Q: What does PET-OMAD-S (machine-learned potential) give for a (1 0 0) slab of WGeSi (space group I4mm) (slab thickness = 6.6 Å)?
A: The γ_surf is 2.47 J/m^2.

Q: What does SevenNet-l3i5 (machine-learned potential) give for a (0 0 1) slab of B20 MnGe (slab thickness = 6.9 Å)?
A: The γ_surf is 1.19 J/m^2.

Q: What does PET-MAD-S 1.6 (machine-learned potential) give for a (1 0 0) slab of Mg2CaSn2S5 (space group I4/mmm) (slab thickness = 4.0 Å)?
A: The γ_surf is 0.35 J/m^2.

Task: estimate the DFT (PBEsol) result for a (1 0 0) slab of PtNiGe2 (space group Pmn21) (slab thickness = 5.4 Å).
Answer: γ_surf 1.50 J/m^2

Q: What does DFT (PBE) give for the (010) surface of ZrTiSi4 (space group Amm2) (7.2 Å film)?
A: The γ_surf is 1.90 J/m^2.

Q: What does DFT (PBE) give for a (11-20) slab of NaBiS2 (space group R-3m) (slab thickness = 4.1 Å)?
A: The γ_surf is 0.24 J/m^2.

Q: What does PET-MAD-S 1.6+D3(BJ) (machine-learned potential) give for a (1 0 1) slab of Bi2O2Se (space group I4/mmm) (slab thickness = 3.7 Å)?
A: The γ_surf is 0.57 J/m^2.

Q: What does SevenNet-l3i5 (machine-learned potential) give for the (100) surface of PbZnPF (space group P4/nmm) (4.0 Å film)?
A: The γ_surf is 0.27 J/m^2.

Q: What does PBE+D2 give for a (0 0 1) slab of FeB-type TiSi (space group Pnma) (slab thickness = 5.0 Å) (remark: doubtful: it includes the strain energy of another functional's geometry)?
A: The γ_surf is 2.78 J/m^2.

Task: estimate the PBE+rVV10L result for a (0 1 0) slab of AuCuSn8 (space group C222) (slab thickness = 11.8 Å) (remark: doubtful: it includes the strain energy of another functional's geometry).
Answer: γ_surf 0.50 J/m^2

Q: What does PET-MAD-S 1.6 (machine-learned potential) give for a (10-10) slab of PtCuSn2 (space group P-3m1) (slab thickness = 7.0 Å)?
A: The γ_surf is 0.97 J/m^2.

Q: What does MACE-MPA-0 (machine-learned potential) give for a (1 0 0) slab of PtPdGeSi (space group Pmn21) (slab thickness = 7.2 Å)?
A: The γ_surf is 1.22 J/m^2.

Q: What does DFT (PBE) give for a (0 0 1) slab of TiPt8 (space group I4/mmm) (slab thickness = 5.9 Å)?
A: The γ_surf is 2.05 J/m^2.

Task: estimate the DFT (r2SCAN) result for a (0 1 0) slab of AgCuAl (space group Imm2) (slab thickness = 6.3 Å) (remark: doubtful: it includes the strain energy of another functional's geometry).
Answer: γ_surf 1.42 J/m^2

Q: What does DFT (PBE) give for a (0 0 1) slab of ordered NiGe0.5Si0.5 (space group P21/m) (slab thickness = 17.0 Å) (remark: doubtful: it includes the strain energy of another functional's geometry)?
A: The γ_surf is 1.30 J/m^2.

Q: What does optB88-vdW give for a (1 1 1) slab of bcc Fe (slab thickness = 6.4 Å) (remark: doubtful: it includes the strain energy of another functional's geometry)?
A: The γ_surf is 3.15 J/m^2.
When Fe (Im-3m) is measured, the mean surface energy is 1.95 J/m² (in ultra high vacuum or helium).

Q: What does DFT (PBE) give for a (11-20) slab of ordered Mg0.5Cd0.5S (space group P3m1) (slab thickness = 4.1 Å)?
A: The γ_surf is 0.36 J/m^2.

Task: estimate the DFT (PBE) result for a (1 1 0) slab of β-Y2Si2O7 (space group C2/m) (slab thickness = 16.3 Å).
Answer: γ_surf 0.91 J/m^2

Q: What does SevenNet-l3i5 (machine-learned potential) give for a (0 0 1) slab of Co5Ni (space group P2/m) (slab thickness = 6.0 Å)?
A: The γ_surf is 2.49 J/m^2.

Task: estimate the DFT (PBEsol) result for a (1 0 0) slab of HfTiGa2As2 (space group C2) (slab thickness = 8.9 Å).
Answer: γ_surf 1.39 J/m^2

Task: estimate the PW91 result for the (010) surface of HfVO4 (space group Pc) (9.9 Å film) (remark: doubtful: it includes the strain energy of another functional's geometry).
Answer: γ_surf 1.32 J/m^2

Task: estimate the PET-OMAD-S (machine-learned potential) result for a (1 0 0) slab of ordered TiSi0.5Ge0.5 (space group C2/m) (slab thickness = 6.5 Å).
Answer: γ_surf 1.13 J/m^2

Task: estimate the DFT (PBEsol) result for a (10-10) slab of KSnAs (space group P63mc) (slab thickness = 14.2 Å).
Answer: γ_surf 0.62 J/m^2

Q: What does PET-OMAD-S (machine-learned potential) give for a (0 0 1) slab of α-MoSi2 (slab thickness = 15.7 Å)?
A: The γ_surf is 2.38 J/m^2.